According to ωB97M-V/SMD//B3LYP-D4, the aqueous cleavage of the Si-Si bond of SiF3-SiH2SiH3 (a cluster model of silicon) by OH⁻ (3 further explicit waters, etchant at 1 mol/L, associative path) (remark: this method missed its lab check; in ωB97M-V/SMD it lies below a neighboring minimum, so is no barrier from that side) has a relative Gibbs energy of TS2 (2 H transfers, 25 °C, separated reactants = 0) of 15.8 kJ/mol.
According to DFT (r2SCAN), wurtzite GaN with Mg on 12.5% of the cation sites and W on 4.17% of the cation sites (stress-free, one quasi-random Ga40Mg6W2N48 cell, uniform polarization reversal through the layered hexagonal structure) (remark: the same calculation in r2SCAN+rVV10 missed its lab check; real films switch at far lower fields) has a homogeneous-switching coercive field from the path's steepest slope, forward of 31.2 MV/cm and a homogeneous-switching coercive field from the path's steepest slope, backward of 31.8 MV/cm.
At the r2SCAN+rVV10 level, a surface O atom (bonded to O and 3 Hf; 2.8 Å below the adsorbate-free surface's top heavy atom) beside reacted F2 (split into 2 × F (on Hf)) on HfO$_{2}$(001) (monoclinic, fluorinated, bridging F: 7.6 nm⁻²) (adsorbate coverage of 0.95 per nm²) (remark: one of several forms of this termination; the surface is metastable, as it has a lower form; other products may be lower) shows a bond distance R(O–O) of 1.47 Å, a smallest bonded O–Hf distance of 2.20 Å and a distance from O to its farthest bonded Hf neighbor of 2.26 Å.
According to LAK on r2SCAN geometries, an O atom (bonded to 3 Ga; to 2 Ga without the defect; 3.24 Å from the defect) at interstitial H (charge +1; as a hydroxyl; nearest metals Ga at 2.5 Å, Ga at 2.6 Å, Ga at 2.6 Å, Ga at 2.7 Å and Ga at 3.3 Å) in amorphous Ga-Zn oxide (Ga:Zn = 5:1) (remark: such values missed their lab check; a learned potential made the glass; includes a lasting rearrangement of the glass) has an electric quadrupole coupling constant C_Q of the O-17 nucleus of 5.30 MHz.
According to HISS, a Se vacancy with added 2 F near the interface of amorphous Al2O3 on monolayer WSe2 (distance to interface 1 = 1.6 Å, in 1L-WSe$_{2}$) (remark: one site in one model; the passivant doesn't stay bonded at the defect; includes a wider rearrangement of the stack; the same calculation in HSE06 missed its lab check) has a trap energy above the valence band of 1L WSe$_{2}$, -1/-3 transition of 1.58 eV.
According to PBEsol ΔSCF on HSE06 geometries, an N atom (bonded to 1 Al at 1.90 Å and 3 Ga at 1.95 to 2.00 Å; 3.1 Å from the defect's centre; 1.6 Å into the Al0.25Ga0.75N from the interface at the N face (000-1) of GaN) at an N vacancy (charge 0; spin moment 1 μB; 1.6 Å into the Al0.25Ga0.75N from the interface at the N face (000-1) of GaN) in a stack of pseudomorphic Al0.25Ga0.75N on GaN(0001) (remark: atoms' shifts narrowly missed their lab check; one small model of the interface; the alloy is an ordered stand-in; the mean of any spin-split line) has an E$_{B}$(N 1s, with defect) − E$_{B}$(N 1s, same atom without defect) of -0.01 eV.
At the DD-r2SCAN level, Zn on Al's site next to a vacancy of Al in alpha-Al2O3 (R-3c) (in its lowest form at each charge) (remark: the spin is unsure; the supercell may bias an open shell's anisotropy; not checked against measurements) shows a strain derivative of the defect formation energy, dE_f/dε, for biaxial tension in the (001) plane, q = -1, E$_{F}$ at the VBM of -325 meV/%, a dE_f/dε for uniaxial stress ∥ [100] (ε > 0 in tension, q = -1, E$_{F}$ = E$_{VBM}$, min. over orientations) of -128 meV/% and a strain coefficient of the formation energy (tension positive) for uniaxial loading along [100] with free lateral relaxation, most positive over orientations, charge -1, Fermi level at E$_{V}$ of -105 meV/%.
According to DFT (r2SCAN), interstitial Cr (Cr$_\text{i}$) in TaSi$_{2}$ (#180) (remark: not checked against measurements) has a heat of solution of Cr from bulk chromium of 3.23 eV.
At the r2SCAN on HSE06 geometries level, a Cu atom occupying a Si lattice site (CuSi) in β-SiC (3C stacking, Q = -2, electron spin 1/2, roughly C1 defect geometry) shows a combined contribution of all carbon atoms to the net spin magnetisation of 0.60 electrons, a combined contribution of all copper atoms to the net spin magnetisation of 0.38 electrons and a combined contribution of all silicon atoms to the net spin magnetisation of 0.02 electrons.
At the transition-state theory on RPBE//r2SCAN+rVV10 level, the ligand transfer F* + SiCl3(CH3) → Cl* + SiFCl2(CH3), which hands Cl to a top Zr atom (originally bonded to 6 F) on beta-ZrF$_{4}$ (100) (1.54 nm² surface cell) (remark: r2SCAN+rVV10 missed its lab check on barriers) shows a log10 of the gas-surface reaction rate per open site in s⁻¹ at 1 Torr and 150 °C, gas phase as the initial state of -17.6, a log10 of the gas-surface reaction rate per open site in s⁻¹ at 1 Torr and 250 °C, gas phase as the initial state of -14.3 and a log10 of the gas-surface reaction rate per open site in s⁻¹ at 1 Torr and 350 °C, gas phase as the initial state of -12.0.
According to binary-encounter-Bethe (BEB) theory on G0W0 levels//ωB97X-D3(BJ), gaseous TiCl3(NHtBu) (name: (tert-butylamido)trichlorotitanium) (remark: not checked against measurements) has an electron-impact TICS at 70 eV of 27.4 Å², an electron-impact TICS at 100 eV of 26.5 Å², an electron-impact TICS at 200 eV of 20.9 Å², an electron-impact TICS at 500 eV of 12.2 Å² and an electron-impact TICS at 1000 eV of 7.35 Å².
According to DFT (r2SCAN), InAlP2 (P-4m2) with Cd on 12.5% of the Al sites (1.4×10²¹ cm⁻³) (ordered alloy, periodic array of neutral dopants, at the undoped r2SCAN lattice, no spin-orbit coupling) (remark: the same calculation in HSE06 missed its lab check; the band is ill-defined at some k-points; the mass is rough, as the band is strongly mixed) has a hole optical mass of 0.674 m₀ and a plasma energy E$_{p}$ without background dielectric screening of 1.67 eV.
According to HSE06-D3(BJ)//r2SCAN+rVV10, the etch step (*N)2(*NH)GaF → the surface without it + GaF(g) (GaF leaving; once the site has reacted with 1 HF) on bare (10-10) surface of GaN (0.99 nm² surface cell) (remark: not checked against measurements) has a ΔE$_{rxn}$ (to separated products) of 7.00 eV and a desorption energy of the gas-phase product of 3.29 eV.
At the LC-ωPBE-D3(BJ)/SMD//B3LYP-D4 level, the aqueous cleavage of the Si-O bond of SiF3-OSiH3 (a cluster model of SiO2) by H3PO4 (2 further explicit waters, etchant at 1 mol/L, an alternative to the lowest path found, associative path) (remark: this method missed its lab check) shows a ΔG‡(25 °C, largest rise from reactants or any earlier minimum) of 54.6 kJ/mol.
At the HSE06 on r2SCAN geometries level, a Zn atom (bonded to 4 O at 1.89 to 2.05 Å) (the higher in coupling of 2 such) in amorphous gallium zinc oxide with an atomic Ga:Zn ratio of 1:1 (defect-free quenched configuration #3) (remark: such values missed their lab check; a learned potential made the glass; the sign means little, as η is near 1) shows a ⁶⁷Zn quadrupole coupling constant (C_Q) of -22.2 MHz.
At the DFT (r2SCAN) level, an O atom (bonded to 2 In and 2 Zn at 2.01 to 2.11 Å) in amorphous indium zinc oxide with an atomic In:Zn ratio of 5:1 (defect-free quenched configuration #6) (remark: such values missed their lab check; a learned potential made the glass) shows an electric quadrupole coupling constant C_Q of the O-17 nucleus of -2.88 MHz and an EFG asymmetry parameter η of 0.89.